rev-vdW-DF2 gives subsurface interstitial O under the ferromagnetic Ni(111) surface (the most weakly bound atom of an adsorbed layer of 4.2 O atoms/nm² (2 per cell), with the others left on the surface, most stable site 2.15 to 4.3 Å deep) (remark: this method missed its lab check on pure metals) an energy with respect to surface-adsorbed O of 2.69 eV. rev-vdW-DF2 gives subsurface O_i beneath Co/Si-terminated CoSi2(110) (most favorable subsurface site in the top 2.15 Å for the most weakly adsorbed atom at a coverage of 4.9 O atoms per nm² (4 per supercell), the rest left on the surface) (remark: this method missed its lab check on pure metals; a whole plane shifted sideways, so it may depend on the slab's size) an energy with respect to surface-adsorbed O of 2.16 eV.